First-principles data

When Hf$_4$Zr$_8$AgAu$_3$ [No. 139] is calculated with SCAN+rVV10 (remark: doubtful: it includes the strain energy of another functional's geometry), the formation energy per atom is -0.35 eV per atom.
When SrPdAl$_3$ [No. 107] is calculated with mBEEF (remark: doubtful: it includes the strain energy of another functional's geometry), the formation energy per atom is -0.61 eV per atom.
When Cs$_2$CaICl$_3$ [No. 71] is calculated with DFT (r2SCAN), the formation energy per atom is -2.31 eV per atom.
We ran DFT (r2SCAN) on LaScPt2Ge2 [P-3m1] and found that its formation energy per atom is -1.21 eV per atom.
When Pt$_2$Co$_5$Cu [No. 65] is calculated with DFT-PBEsol, the formation energy per atom is 0.00 eV per atom.
When Ca$_5$MgTe$_5$S [No. 8] is calculated with DFT-PBEsol, the formation energy per atom is -1.57 eV per atom.
We ran r²SCAN+rVV10+SOC on YScTe$_3$ [No. 11] (remark: doubtful: it includes the strain energy of another functional's geometry) and found that its formation energy per atom is -1.52 eV per atom.
We ran DFT-PBEsol on Mo$_2$Sb$_3$ [No. 12] and found that its formation energy per atom is -0.03 eV per atom.
When K$_2$MgH$_3$F [No. 71] is calculated with DFT (r2SCAN), the formation energy per atom is -1.10 eV per atom.
When RuPd$_2$Ni$_3$GeSi$_2$ [No. 38] is calculated with OFR2, the formation energy per atom is -0.45 eV per atom.
When Sn$_5$S$_6$ [No. 12] is calculated with SOGGA (remark: doubtful: it includes the strain energy of another functional's geometry), the formation energy per atom is -0.42 eV per atom.
We ran r²SCAN+rVV10 on V$_2$Al$_3$ [No. 213] and found that its formation energy per atom is -0.17 eV per atom.